orthorhombic TiIBr (Pmn2₁, orthorhombic) by r2SCAN+U+rVV10 -> electron effective mass m* 5.70 mₑ
monoclinic Sr₃BiMnO₆ (P2₁/c, monoclinic) by r2SCAN+U -> electron effective mass m* 0.59 mₑ
tetragonal Sr₂CaBiN (P4/mmm, tetragonal) by r2SCAN+rVV10 -> electron effective mass m* 0.17 mₑ
monoclinic Ag₂P₃ (C2/m, monoclinic) by DFT-r2SCAN -> electron effective mass m* 0.24 mₑ